DFT results

Q: What does PBEsol give for a film, in (0001) orientation, of CaY₃ (approximately 11 Å in thickness, {0001}-oriented with respect to the parent hexagonal axes)?
A: The DOS within ~0.2 eV of E_F is 2.621 states/eV per atom.

Task: estimate the r²SCAN result for the (001) surface of Mg5YAg6 (P2/m) (14.2 Å film).
Answer: DOS within ~0.2 eV of E_F 0.396 states/eV per atom

Q: What does HSE06 give for a (10-10) slab of Hf₃Cu₄Si₂ (P-62m) (16.2 Å slab)?
A: The DOS within ~0.2 eV of E_F is 0.321 states/eV per atom.

Q: What does PBEsol give for a (11-20) slab of Si₄C₃Sn (R3m) (8.3 Å slab)?
A: The DOS within ~0.2 eV of E_F is 0.208 states/eV per atom.

Q: What does r²SCAN give for Co₃Zn (P4/mmm)?
A: The DOS within ~0.2 eV of E_F is 0.535 states/eV per atom, the avg. Fermi velocity v_F is 4.393 10⁵ m/s, the spin polarisation in the vicinity of the Fermi level is -51.91 % and the largest on-site spin moment is 1.924 μ_B.

Task: estimate the OFR2 result for GaAlNAs (Pmn21).
Answer: DOS within ~0.2 eV of E_F 0.074 states/eV per atom

Task: estimate the r²SCAN result for a (100) slab of rutile-type CrO₂ (8.8 Å slab).
Answer: DOS within ~0.2 eV of E_F 0.334 states/eV per atom, spin polarisation in the vicinity of the Fermi level 100 % and largest on-site spin moment 2.382 μ_B

Q: What does r²SCAN give for the (100) surface of Ti5Ge (Cmmm) (5.8 Å film)?
A: The DOS within ~0.2 eV of E_F is 1.118 states/eV per atom.

Q: What does optB88-vdW give for the (001) surface of FeSi2 (P4/mmm) (20.4 Å film)?
A: The DOS within ~0.2 eV of E_F is 0.427 states/eV per atom.

Q: What does HSE06 give for the (10-10) surface of Ca3ZnAl3Ge2 (P-62m) (6.0 Å film)?
A: The DOS within ~0.2 eV of E_F is 0.632 states/eV per atom.

Task: estimate the HSE06 result for the (10-10) surface of Y2Ni3Cu (P63/mmc) (13.2 Å film).
Answer: DOS within ~0.2 eV of E_F 0.474 states/eV per atom

Task: estimate the HSEsol result for La8Zn (I4/mmm).
Answer: DOS within ~0.2 eV of E_F 1.158 states/eV per atom

Q: What does r2SCAN+rVV10 give for a (010) slab of RuNi₅ (Pmmn) (11.2 Å slab)?
A: The DOS within ~0.2 eV of E_F is 0.942 states/eV per atom, the spin polarisation in the vicinity of the Fermi level is -51.66 % and the largest on-site spin moment is 1.525 μ_B.

Task: estimate the PBEsol result for Nb₈Pt (I4/mmm).
Answer: DOS within ~0.2 eV of E_F 0.811 states/eV per atom, isotropic shear modulus μ (Hill approximation) 60.87 GPa, polycrystalline Young's modulus (Hill) 165.8 GPa, elastic stiffness c11 302.1 GPa, elastic stiffness c12 156.1 GPa and elastic stiffness c13 151.7 GPa

Task: estimate the r²SCAN result for a (001) slab of MnCoPt₂Ni₂ (P2/m) (6.3 Å slab).
Answer: DOS within ~0.2 eV of E_F 0.533 states/eV per atom, spin polarisation in the vicinity of the Fermi level -42.61 % and largest on-site spin moment 3.835 μ_B

Task: estimate the r²SCAN result for the (11-20) surface of AuCuSnBi (P3m1) (8.7 Å film).
Answer: DOS within ~0.2 eV of E_F 0.423 states/eV per atom